* Na2Cd3O4 (space group C2/m): HSE06 calculated direct gap E_g^dir 1.26 eV, calculated E_g^SOC 1.18 eV